{"formula": "Ruddlesden-Popper Ca2ZrO4", "case": "(001) film at -2% biaxial strain, space group Pbca, the ideal Ruddlesden-Popper cell's axes a ≤ b, single domain at 0 K and fixed strain", "xc": "DFT-LDA", "remark": "not checked against measurements", "minimum eigenvalue of the total (electronic + ionic) dielectric tensor": 16.5, "intermediate principal value of the static permittivity tensor": 21.6, "static relative permittivity εr (maximum principal value)": 24.0}
{"formula": "rock-salt-structured MgO with Mg-site Be substitution (4 in 16 f.u.)", "case": "one quasi-random cell, (001) film at -1% biaxial strain, space group P1, pseudocubic axes a ≤ b, single domain at 0 K and fixed strain", "xc": "DFT-LDA", "remark": "the same calculation in r2SCAN+rVV10 missed its lab check; r2SCAN+rVV10 misses the rise in permittivity seen in real (Be,Mg)O films", "minimum eigenvalue of the total (electronic + ionic) dielectric tensor": 8.33, "intermediate principal value of the static permittivity tensor": 9.20, "static relative permittivity εr (maximum principal value)": 12.2}
{"formula": "rutile TiO2 with 1 Ti replaced by Al and 1 by V in a supercell of 16 formula units", "case": "T = 0 K, single domain, strain fixed at the zero-stress geometry, most favorable configuration found, SG Cm, ideal rutile cell axes, a ≤ b", "xc": "DFT-LDA", "remark": "the same calculation in r2SCAN+rVV10 missed its lab check; the cell is polar, so this may be a frozen ferroelectric's response; undoped rutile TiO2 comes out much too soft", "minimum eigenvalue of the total (electronic + ionic) dielectric tensor": 117, "intermediate principal value of the static permittivity tensor": 142, "static relative permittivity εr (maximum principal value)": 194}
{"formula": "rutile TiO2 with 3 Ti replaced by Ga and 3 by Ta in a supercell of 8 formula units", "case": "one quasi-random cell, stress-free, space group Imm2, the ideal rutile cell's axes a ≤ b, single domain at 0 K and fixed strain", "xc": "DFT (PBEsol)", "remark": "the same calculation in r2SCAN+rVV10 missed its lab check; a very soft mode makes the permittivity uncertain along one axis; the cell is polar, so this may be a frozen ferroelectric's response; its symmetry isn't settled; undoped rutile TiO2 comes out much too soft", "minimum eigenvalue of the total (electronic + ionic) dielectric tensor": 33.0, "intermediate principal value of the static permittivity tensor": 77.0, "static relative permittivity εr (maximum principal value)": 108}
{"formula": "anatase-phase TiO2 in which 2 Y and 1 Mo replace Ti atoms in a cell of 8 formula units", "case": "lowest-energy arrangement identified, zero stress, space group P1, ideal anatase setting with a ≤ b, monodomain, clamped (constant-strain) response at 0 K", "xc": "DFT-LDA", "remark": "the same calculation in r2SCAN+rVV10 missed its lab check; the anatase cell is partly reconstructed; the cell is polar, so this may be a frozen ferroelectric's response", "minimum eigenvalue of the total (electronic + ionic) dielectric tensor": 16.0, "intermediate principal value of the static permittivity tensor": 27.2, "static relative permittivity εr (maximum principal value)": 93.1}
{"formula": "Ruddlesden-Popper Sr3Ti2O7 with 2 Pb for Sr in 2 formula units", "case": "lowest arrangement found, stress-free, space group P-1, the ideal Ruddlesden-Popper cell's axes a ≤ b, single domain at 0 K and fixed strain", "xc": "r2SCAN+rVV10 with PBEsol's Born charges and ε∞", "remark": "this method missed its lab check", "minimum eigenvalue of the total (electronic + ionic) dielectric tensor": 50.5, "intermediate principal value of the static permittivity tensor": 61.2, "static relative permittivity εr (maximum principal value)": 148}
{"formula": "anatase TiO2 with 1 Sc for Ti and 1 V for Ti in 16 formula units", "case": "lowest arrangement found, stress-free, space group P1, the ideal anatase cell's axes a ≤ b, single domain at 0 K and fixed strain", "xc": "DFT-LDA", "remark": "the same calculation in r2SCAN+rVV10 missed its lab check; the cell is polar, so this may be a frozen ferroelectric's response", "minimum eigenvalue of the total (electronic + ionic) dielectric tensor": 27.2, "intermediate principal value of the static permittivity tensor": 48.0, "static relative permittivity εr (maximum principal value)": 55.7}
{"formula": "perovskite-type SrTiO3 co-doped on the Ti sublattice with 1 In and 1 Nb per 4 formula units", "case": "stress-free P1 cell, most stable ordering found, pseudocubic frame with a ≤ b ≤ c, single-domain state at 0 K, strain held fixed", "xc": "DFT (PBEsol)", "remark": "the same calculation in r2SCAN+rVV10 missed its lab check; functionals disagree on how polar it is; the cell is polar, so this may be a frozen ferroelectric's response; omits the quantum motion that keeps real SrTiO3 non-polar", "minimum eigenvalue of the total (electronic + ionic) dielectric tensor": 50.0, "intermediate principal value of the static permittivity tensor": 64.9, "static relative permittivity εr (maximum principal value)": 110}
{"formula": "rutile TiO2 with 2 Ga for Ti and 1 O vacancy in 8 formula units", "case": "lowest arrangement found, stress-free, space group Cm, the ideal rutile cell's axes a ≤ b, single domain at 0 K and fixed strain", "xc": "DFT-LDA", "remark": "the same calculation in r2SCAN+rVV10 missed its lab check; functionals disagree on whether it's polar; the cell is polar, so this may be a frozen ferroelectric's response; undoped rutile TiO2 comes out much too soft", "minimum eigenvalue of the total (electronic + ionic) dielectric tensor": 50.7, "intermediate principal value of the static permittivity tensor": 81.8, "static relative permittivity εr (maximum principal value)": 175}
{"formula": "anatase TiO2 with 2 In for Ti and 2 interstitial H in 8 formula units", "case": "lowest arrangement found, stress-free, space group P1, the ideal anatase cell's axes a ≤ b, single domain at 0 K and fixed strain", "xc": "r2SCAN+rVV10 with PBEsol's Born charges and ε∞", "remark": "this method missed its lab check", "minimum eigenvalue of the total (electronic + ionic) dielectric tensor": 20.8, "intermediate principal value of the static permittivity tensor": 30.4, "static relative permittivity εr (maximum principal value)": 64.1}
{"formula": "perovskite CaTiO3 with 1 Ti replaced by Ga and 1 O by F in a supercell of 8 formula units", "case": "stress-free P1 cell, most stable ordering found, pseudocubic frame with a ≤ b ≤ c, single-domain state at 0 K, strain held fixed", "xc": "r2SCAN+rVV10 with PBEsol's Born charges and ε∞", "remark": "this method missed its lab check; functionals disagree on how polar it is; the cell is polar, so this may be a frozen ferroelectric's response; r2SCAN+rVV10 overestimates undoped CaTiO3's permittivity", "minimum eigenvalue of the total (electronic + ionic) dielectric tensor": 113, "intermediate principal value of the static permittivity tensor": 179, "static relative permittivity εr (maximum principal value)": 235}
{"formula": "rutile TiO2 with 1 Ti replaced by Nd and 1 by Ta in a supercell of 8 formula units", "case": "lowest-energy configuration found, relaxed to zero stress, space group P1, ideal rutile axes with a ≤ b, single domain at 0 K and constant strain", "xc": "r2SCAN+rVV10 with PBEsol's Born charges and ε∞", "remark": "this method missed its lab check; functionals give different forms of the rutile cell; functionals disagree over twofold along one direction; the cell is polar, so this may be a frozen ferroelectric's response; undoped rutile TiO2 comes out much too soft", "minimum eigenvalue of the total (electronic + ionic) dielectric tensor": 50.2, "intermediate principal value of the static permittivity tensor": 68.1, "static relative permittivity εr (maximum principal value)": 94.2}